Simulation summary

breakdown of CCO already adsorbed on ruthenium (10-11) into CO* and adsorbed C | harmonic transition-state theory on rev-vdW-DF2 (remark: this method missed its lab check on barriers) | log10 k_fwd (s⁻¹) at 200 °C 8.1 | log10 k_fwd (s⁻¹) at 300 °C 8.9 | log10 k_fwd (s⁻¹) at 400 °C 9.5 | base-10 logarithm of the per-site reverse rate constant in s⁻¹ at 300 °C and unit coverages 0.1
the reaction BHOC(CH3)(CHC(CH3)(O))* → BOC(CH3)(CHC(CH3)(O))* + H* on Mo(110) | harmonic transition-state theory on rev-vdW-DF2 (remark: this method missed its lab check on barriers) | log10 k_fwd (s⁻¹) at 200 °C 11.0 | log10 k_fwd (s⁻¹) at 300 °C 11.5 | log10 k_fwd (s⁻¹) at 400 °C 11.8 | base-10 logarithm of the per-site reverse rate constant in s⁻¹ at 300 °C and unit coverages 11.1
*CH3OH → *CH3O + *H over Rh(211) | harmonic transition-state theory on RPBE//rev-vdW-DF2 | log10 k_fwd (s⁻¹) at 200 °C 7.1 | log10 k_fwd (s⁻¹) at 300 °C 8.1 | log10 k_fwd (s⁻¹) at 400 °C 8.8 | base-10 logarithm of the per-site reverse rate constant in s⁻¹ at 300 °C and unit coverages 4.1 | log10 of the reactive sticking coefficient at 300 °C -6.4